Computed values

Task: estimate the r²SCAN result for MgCd4O5 (space group I-4).
Answer: atomic volume 15 Å³ per atom

Task: estimate the r²SCAN result for MnFe2Pd3 (space group P4/mmm) (remark: not the ground state).
Answer: lowest ω_opt(Γ) (< 0 if imaginary) 79.96 cm^-1